Computed values

Q: What does r2SCAN give for LaAg5Cl8 (I-4)?
A: The enthalpy of formation is -1.2 eV atom⁻¹.

Q: What does HSE06 give for Mo2N (Pbcn)?
A: The calculated energy band gap is 0.0 eV.
Experimentally, Mo2N (phase not stated) has a band gap of 0 eV (a metal, no gap).

Q: What does r2SCAN give for Ce2NiB10 (Pbam)?
A: The ⟨V_Bader⟩(Ce) is 17.7 Å^3, the ⟨V_Bader⟩(Ni) is 10.9 Å^3 and the ⟨V_Bader⟩(B) is 8.4 Å^3.

Task: estimate the r2SCAN result for La2AuZn3Ge4 (P-4m2).
Answer: La 5d contribution to N(EF) in states per eV per La atom 0.19, La 4f contribution to N(EF) in states per eV per La atom 0.11, Au 5d contribution to N(EF) in states per eV per Au atom 0.049, Zn 3d contribution to N(EF) in states per eV per Zn atom 0.008, Ge 4s contribution to N(EF) in states per eV per Ge atom 0.026 and Ge 4p contribution to N(EF) in states per eV per Ge atom 0.20

Q: What does r²SCAN+rVV10 give for (NO)(IF5)(NO3) (P-1)?
A: The shear modulus G is 8.7 GPa, the Young's modulus is 22.3 GPa, the transverse contraction ratio is 0.28, the mass density is 3.30 g/cm3, the K is 16.3 GPa and the universal elastic anisotropy (AU) is 1.3.

Task: estimate the r2SCAN result for Ca4ScNb3N8 (R-3m).
Answer: Ca 3d contribution to N(EF) in states per eV per Ca atom 0.12, Sc 3d contribution to N(EF) in states per eV per Sc atom 0.089, Nb 4d contribution to N(EF) in states per eV per Nb atom 0.65 and N 2p contribution to N(EF) in states per eV per N atom 0.10

Q: What does r²SCAN+U shifted to the HSE06 gap give for PbFe3(P2O7)2 (P21/c)?
A: The refractive index extrapolated to infinite wavelength is 1.78, the electronic contribution to the dielectric constant is 3.17, the refractive index at a wavelength of 589 nm is 1.81, the long-wavelength birefringence is 0.022, the optical anisotropy Δn (589 nm) is 0.023 and the Abbe coefficient is 46.

Task: estimate the r2SCAN result for RbO2H2F (P-421m).
Answer: V/N 13 Å³/atom

Task: estimate the r2SCAN result for Nb6CrGa2 (P-62m).
Answer: bare plasma frequency ωpl 3.50 eV, RMS Fermi velocity 2.99 ×10⁵ m/s, interconnect figure of merit ρλ 13.0 ×10⁻¹⁶ Ω m², lowest plasma frequency ωp 2.31 eV, maximum plasma energy ħω_p 5.10 eV and ρλ product along the best axis 6.53 ×10⁻¹⁶ Ω m²

Task: estimate the r2SCAN result for BaInAl (C2/m).
Answer: ε″ (interband, 3 eV) 16 and ε″ (interband, 5 eV) 3.7

Task: estimate the r2SCAN result for SrCu2O4 (I41/a).
Answer: ab-plane hole mass 10 m₀ and hole effective mass along c 9.8 m₀

Q: What does r²SCAN+rVV10 shifted to the HSE06 gap give for C12H10Cl2N2S2 (Cc)?
A: The direct absorption edge (α = 1 μm⁻¹) is 3.41 eV, the calculated absorption onset energy minus bandgap is 0.02 eV, the direct absorption edge (α = 10 μm⁻¹) is 3.45 eV, the absorption coefficient at 589 nm from direct transitions is 0.00 per μm and the limiting efficiency of a 0.5-micrometre-thick solar cell based on the direct absorption spectrum is 1.4 %.

Q: What does r²SCAN+rVV10 give for C9H13ClN2O6 (P21)?
A: The valence-band separation Ev1 − Ev2 is 0.00 eV.

Q: What does r2SCAN give for YRuRhGa2 (I-4m2)?
A: The average Bader charge of Y is 1.83 e, the average Bader charge of Ru is -0.88 e, the average Bader charge of Rh is -0.96 e and the average Bader charge of Ga is 0.00 e.

Task: estimate the r²SCAN+rVV10 result for SrYAgSe3 (P21/m).
Answer: V/N 26 Å³/atom

Q: What does r²SCAN+rVV10 give for Ba(H2Se)(SeH)2 (Pmc21)?
A: The Ba 5p PDOS per atom integrated over occupied states is 6.0, the barium 5p band centre (filled states only, valence band top at zero) is -11.91 eV, the H 1s PDOS per atom integrated over occupied states is 0.7, the hydrogen 1s band centre (filled states only, valence band top at zero) is -4.51 eV, the Se 4p PDOS per atom integrated over occupied states is 4.7 and the selenium 4p band centre (filled states only, valence band top at zero) is -1.82 eV.

Task: estimate the r2SCAN result for Ta3Ru4Cu (Pmmm).
Answer: elastic modulus c11 360 GPa, elastic modulus c12 237 GPa, elastic modulus c13 221 GPa, elastic modulus c22 367 GPa, elastic modulus c23 161 GPa and elastic modulus c33 380 GPa

Q: What does r²SCAN+rVV10 give for KLi2Np3S8 (R3m)?
A: The ab-plane hole mass is 8.7 m₀ and the hole effective mass along c is 12 m₀.

Task: estimate the r2SCAN result for Ca5Si2As6 (Pbam).
Answer: electron effective mass along c 0.13 m₀, electron mass parallel to the b-axis 0.52 m₀ and electron effective mass along [100] 0.59 m₀

Task: estimate the r2SCAN result for Pd7ZnSb2As2 (I4/mmm).
Answer: Sb 5p PDOS per atom integrated over occupied states 3.1, occupied Sb 5p band center relative to the Fermi level -3.23 eV, As 4s PDOS per atom integrated over occupied states 1.7, occupied As 4s band center relative to the Fermi level -11.27 eV, As 4p PDOS per atom integrated over occupied states 3.4 and occupied As 4p band center relative to the Fermi level -3.60 eV

Q: What does r2SCAN give for Eu2VO4(SO4) (I-4m2)?
A: The average Bader charge of Eu is 1.99 e, the average Bader charge of V is 2.26 e, the average Bader charge of S is 4.09 e and the average Bader charge of O is -1.29 e.

Q: What does HSE06 give for AgSbH2Cl8 (C2/m)?
A: The calculated energy band gap is 2.3 eV.

Task: estimate the r²SCAN+rVV10 result for BaAg2SiSe2S2 (C2).
Answer: Ag 4d PDOS per atom integrated over occupied states 9.8, silver 4d band centre (filled states only, valence band top at zero) -4.27 eV, Ba 5p PDOS per atom integrated over occupied states 6.0, barium 5p band centre (filled states only, valence band top at zero) -13.60 eV, Si 3p PDOS per atom integrated over occupied states 2.2 and Se 4p PDOS per atom integrated over occupied states 4.9

Q: What does r²SCAN+rVV10 give for K5H3Br2 (C2/m)?
A: The CBM effective mass is 0.66 m₀.